DFT results

Formula, Space group, Case, Theory, "B–As separation averaged over 4 neighbours of the defect's boron atom (64-site supercell, single-k-point sampling) [Å]", Total spin moment m_spin [μ_B]
zinc-blende GaAs, No. 216, "B–Zn defect pair (BGa–ZnGa), Cs geometry, charge q = -1", r2SCAN, 2.177, 0